Calculated properties

Calculations on Na2Ag3Cd (R-3m) with DFT (r2SCAN) yield a unscreened plasma energy of free electrons of 4.70 eV, a lowest plasmon of 7.51 eV, a plasmonic quality −ε1/ε2 at 633 nm of 2.7, a sunlight absorbed by an opaque piece of 17 %, a daylight through a 10 nm film of 44 % and a width of hyperbolic range of 0.00 eV.
Calculations on Y2ZrPt2 (P4/mbm) with DFT (r2SCAN) yield a unscreened plasma energy of free electrons of 3.17 eV, a least unscreened plasma energy over polarisations of 2.70 eV, a lowest plasmon of 12.13 eV, a plasmonic quality −ε1/ε2 at 633 nm of 0.03, a sunlight absorbed by an opaque piece of 43 % and a daylight through a 10 nm film of 24 %.
Calculations on Sr2RuAgN (P4/mmm) with DFT (r2SCAN) yield a unscreened plasma energy of free electrons of 4.40 eV, a least unscreened plasma energy over polarisations of 2.34 eV, a lowest plasmon of 8.31 eV, a plasmonic quality −ε1/ε2 at 633 nm of 0.29, a sunlight absorbed by an opaque piece of 42 % and a daylight through a 10 nm film of 40 %.
With DFT (r2SCAN), we obtain for Ni3PtSi4 (Pm) a unscreened plasma energy of free electrons of 4.84 eV, a least unscreened plasma energy over polarisations of 4.07 eV, a lowest plasmon of 20.84 eV, a sunlight absorbed by an opaque piece of 48 %, a daylight through a 10 nm film of 23 % and a width of hyperbolic range of 0.00 eV.